Simulation summary

With r²SCAN+rVV10, we obtain for As1 N1 Sb1 Sr4 (Cmcm) an As 4p PDOS per atom integrated over occupied states of 4.8, an As 4p-band center vs. EF (occupied states) of -0.72 eV, a N 2p PDOS per atom integrated over occupied states of 4.6 and a N 2p-band center vs. EF (occupied states) of -1.22 eV.